Crystal; System; Functional; Remark; ΔEB(Hf 4f7/2) relative to the substrate line [eV]; Hf 4f7/2 XPS shift due to initial-state effects, measured from the substrate's own peak [eV]; Hf 4f7/2 core-level shift from the substrate line (final-state part only) [eV]
amorphous HfO2 with 6.7 OH per nm²; "surface Hf atom (bonded to 6 O, and to O of the adsorbate; 3.0 Å below the adsorbate-free surface's top heavy atom) beside intact adsorbed H2O, coverage 0.84 per nm²"; r2SCAN ΔSCF on r2SCAN+rVV10 geometries; "its lab check passed, but had no case like this; one small patch, and a learned potential made the glass; less sure for a transition metal in a compound"; 0.38; 0.20; 0.18